Calculated properties

monoclinic Rb2CsBr3F6 [C2/m, #12] / r²SCANh / energy of mixing from RbBrF2 and CsBrF2 in the R-3m structure: 0.515 meV/atom